crystal; symmetry; system; theory; remark; result; experiment
zinc-blende AlP; F-43m; (110) surface, 15.5 Å film; HSE06@PBE; -; electron affinity (EA) 4.3 eV; -
VCrBr₃Cl₃; -; sheet; HSE06 hybrid DFT; doubtful; electron affinity (EA) 4.9 eV; -
MgSn2O3; P21/m; neutral O vacancy (next to 4 Sn), 24-atom cell; PBE+D3(BJ); -; "computed maximum gap around the Fermi energy 0.626 eV; computed gap between the highest occupied and lowest unoccupied levels 0.626 eV"; -
GeSi2N4; Cc; neutral Si vacancy (site 1 of 2), 28-atom cell; r2SCAN meta-GGA; -; "total spin moment per cell 4 μB; maximum local spin moment 0.533 μB"; -
AuGaTe₂; #156; -; DFT-LDA; -; "unit-cell edge length a 4.392 Å; c-axis lattice parameter 7.056 Å"; -
Fe2CuNi; P4/mmm; (110) surface, 7.1 Å film; DFT (PBE); -; "nearest-neighbor distance averaged over all atoms 2.465 Å; slab thickness between the outermost nuclei 5.354 Å; minimum distance between any two atoms 2.445 Å"; -
Si2GeSn; P3m1; Al substituting for Si (next to 1 Si and 3 Sn), 1 in 18; DFT (PBE); doubtful; "total spin moment per cell 0.497 μB; maximum local spin moment 0.032 μB"; -
InAs; Imm2; neutral As vacancy, under +2.25% of biaxial strain in the (110) plane, 32-atom cell; DFT (PBE); doubtful: the moment doesn't fit the electron count, so bands are partly filled on this k-mesh; "total spin moment per cell 0.516 μB; maximum local spin moment 0.039 μB"; -
RuNiAgAl₂; #107; neutral Al(Ag) center, 25-atom cell; DFT (PBE); -; electronic density of states near the Fermi level (within about 0.4 eV) 0.452 states/eV per atom; -
rock-salt HfN; #225; -; DFT (PBE); -; "electronic density of states near the Fermi level (within about 0.2 eV) 0.316 states/eV per atom; average electron speed at the Fermi level 10.58 10⁵ m/s"; -
GeSnO4; P21/c; -; MACE-MPA-0 (machine-learned potential); -; volume 11 Å³ per atom; -
TiSb₂; #140; Zr(Ti) center, 1 in 8; DFT (PBEsol); -; substitution energy E_sub -0.3 eV; -
beta-LiPb (110); #221; 7.4 Å film; DFT (PBEsol); -; "nearest-neighbor distance averaged over all atoms 3.029 Å; slab thickness between the outermost nuclei 5.060 Å; minimum distance between any two atoms 3.022 Å"; -
alpha-GeTe; R3m; (11-20) surface, 4.2 Å film; DFT (PBEsol); -; VBM depth below vacuum 4.7 eV; -
Pt (001); -; 3.9 Å film; DFT-LDA; -; vacuum work function 6.1 eV; Pt (Fm-3m): work function 5.4 eV
TiNbCo₄; #216; neutral Nb(Co) center, 24-atom cell, from the pure elements; DFT (PBE); -; ΔE_f 0.8 eV; -
TiHfCN; #123; -; DFT (PBEsol); -; Debye temperature from elastic wave velocities 680.5 K; -
SnGe3O8; Immm; -; rigid-ion Morse (force field); -; volume 10 Å³ per atom; -
MgCdPI; #156; neutral P(I) center, under -1% of biaxial strain in the (0001) plane (on the ordered crystal's own axes), 36-atom cell; DFT (PBE); -; "average outward relaxation of the first-neighbor shell around the defect -0.546 Å; greatest distance moved by any host atom 1.204 Å"; -
La₂FeAlO₆ (11-20); #148; 5.5 Å film; DFT (PBE); not the ground state; "nearest-neighbor distance averaged over all atoms 1.966 Å; slab thickness between the outermost nuclei 4.726 Å; minimum distance between any two atoms 1.820 Å"; -
MnFe (110); #123; 10.3 Å film; DFT-LDA; doubtful; electronic density of states near the Fermi level (within about 0.2 eV) 1.664 states/eV per atom; -
PdSe₂ (110); #205; 6.6 Å film; DFT (PBE); -; "nearest-neighbor distance averaged over all atoms 2.432 Å; slab thickness between the outermost nuclei 6.386 Å; minimum distance between any two atoms 2.374 Å"; -
HfZr₂N₃; #164; neutral v(Hf) center, 24-atom cell, from the pure elements; WC; doubtful: it includes the strain energy of another functional's geometry; ΔE_f 3.1 eV; -
ZnS; P42/mnm; (001) surface, 7.6 Å film; r2SCAN meta-GGA; -; "nearest-neighbor distance averaged over all atoms 2.250 Å; slab thickness between the outermost nuclei 6.033 Å; minimum distance between any two atoms 2.231 Å"; -